## first transition state in the aqueous cleavage of the Sn-O bond of Sn(OH)3-OSi(OH)3 (a cluster model of a silicate of Sn) by H3PO4, 3 further explicit waters, etchant at 1 mol/L, a path on which the metal first binds the new group; at this point: Sn-O forms and H transfer
ωB97M-V/SMD//B3LYP-D4 results
Sn-O Wiberg bond order (bond to the leaving group): 0.59
intrinsic atomic orbital charge on the central Sn: 1.99 e
intrinsic atomic orbital charge on the leaving O: -1.03 e
Sn-O Wiberg bond order (forming bond): 0.07